DFT results

| Crystal | Symmetry | Case | Method | Remark | Result |
|---|---|---|---|---|---|
| Zn/Sn co-substituted wurtzite GaN with cation-site fractions of 8.33% Zn and 8.33% Sn | - | fully relaxed, single Ga₄₀Zn₄Sn₄N₄₈ SQS | r2SCAN+rVV10 | - | mean Bader net atomic charge on gallium 1.66 e; mean Bader net atomic charge on zinc 1.12 e; mean Bader net atomic charge on tin 2.04 e; mean Bader net atomic charge on nitrogen -1.65 e |
| wurtzite zinc oxide | - | defect pair of a N substitutional on O and a N substitutional on O, charge -1, spin 1/2, about Cs symmetry, nucleus: Zn with 1 N at 1.93 Å and 3 O at 2.00 to 2.02 Å, 1.93 Å from the atom with the most spin | r2SCAN on HSE06 geometries | - | CQ(⁶⁷Zn) -18.5 MHz; net spin within the atom's Voronoi cell 0.005 electrons |
| molybdenum (Mo) | Im3̄m | interstitial H paired with Ti substituting for Mo, 108 atoms in the defect-free supercell | DFT (r2SCAN) | not checked against measurements | binding energy Eb in the most energetically favorable arrangement identified (positive values indicate attraction) 0.245 eV |
| fluorine-terminated m-HfO₂(1̄11) with a F surface density of 18.3 nm⁻² | - | reaction HfI* + 3 F* → Hf vacancy + HfF3I(g) at a top Hf atom (originally bonded to already come out onto the surface, 6.3 Å from its site, and has 6 F), reconstructed surface, 1.31 nm² cell | ωB97M-V//r2SCAN+rVV10 | not checked against measurements; the surface has many rebuilt forms, and lower ones may exist; the surface is metastable, as it has a lower form | energy change on desorption of the etch product 2.90 eV |
| non-crystalline In–Ga–Zn oxide with [In]:[Ga]:[Zn] = 1:3:2 | - | 12 O atoms (those within 4 Å of the defect) at an O vacancy (charge +2; the missing O was bonded to 2 In, 1 Ga and 1 Zn; nearest metals Ga at 2.1 Å, In at 2.3 Å, Zn at 2.5 Å, In at 2.7 Å and Ga at 3.6 Å) | DFT (r2SCAN) | not checked against measurements; a learned potential made the glass; includes a lasting rearrangement of the glass; without the cell's charged background, about 0.2 eV higher per unit of positive charge | average initial-state O 1s BE shift vs. the same atoms in the defect-free cell 0.18 eV |
| reactant complex of the gas-phase ligand exchange Ru(CH3)Cp(CO)2 + AlH3 → RuH(CH3)(CO)2 + AlH2Cp | - | singlet state | ωB97X-D3(BJ) | - | length of the Ru–C bond that is cleaved in the reaction 2.22 angstrom; Ru–C Mayer BO (bond cleaved in the reaction) 2.06; length of the Al–H bond that is cleaved in the reaction 1.60 angstrom; Al–H Mayer BO (bond cleaved in the reaction) 0.94; Ru–H separation for the bond created by the reaction 3.45 angstrom; Mayer bond order of the new Ru–H bond made by the reaction 0.00 |
| reaction Ta((CH3)3CN)(N(CH3)2)2(NH3)* → Ta((CH3)3CN)(N(CH3)2)2(NH2)* + H* on N-terminated ε-TaN(10-11) | - | - | rev-vdW-DF2 | this method missed its lab check | forward barrier Ea,fwd, referenced to the adsorbed reactant 0.79 eV |
| O-site F dopant in low-density a-InGaZnO₄ (4.75 g/cc) | - | EF at CBM, vs. ½F₂ and ½O₂, original O-site coordination: 1 Ga (1.83 Å) + 2 In (2.10, 2.21 Å) | DFT (r2SCAN) | a learned potential made the glass; not checked against measurements; one site in one model; includes a lasting rearrangement of the glass | formation energy at charge -1 0.19 eV |